First-principles data

cubic Ba$_2$PdTeO$_6$ [Fm$\bar{3}$m, cubic] by r2SCAN → cohesive energy 4.66 eV/atom, density of states at the Fermi level 0.011 per eV per atom